DFT results

1. Ba₃LaAg₄ [P4/mmm, tetragonal], Laᵢ[0] center, 32-atom supercell: HSEsol DOS within ~0.4 eV of E_F 0.699 states/eV per atom